Computed values

* magnesium zirconium nitride MgZr₃N (Pm3̄m): MS1 density of states within about 0.2 eV of the Fermi level 0.474 states/eV per atom
* Ti-Ir compound TiIr (P4/mmm), [001] axis strained uniaxially by -2.4%: PBEsol density of states within about 0.2 eV of the Fermi level 0.974 states/eV per atom, mean Fermi velocity 4.211 10⁵ m/s, uniaxial stress, positive in tension -4.842 GPa